* pucherite (bismuth vanadate), neutral Bi_{V} center, 48-atom cell, from the pure elements: r2SCAN meta-GGA (remark: doubtful: it includes the strain energy of another functional's geometry) formation energy 7.15 eV
* orthorhombic Cd3ZnS3Se (space group Ima2, #46), neutral S_{Se} center, 32-atom cell, from the pure elements: DFT (PBEsol) formation energy -0.23 eV